DFT results

formula  space group  functional  remark  E_mix (ref. Pb2Sn2SSe3 and Pb2Sn2STe3, both R-3m) [meV/atom]
ordered PbSnS0.5Te0.25Se1.25  Pm  PBE0  doubtful: it includes the strain energy of another functional's geometry  -8.951
ordered PbSnS0.5Te1.25Se0.25  P2/m  PBE0  doubtful: it includes the strain energy of another functional's geometry  4.887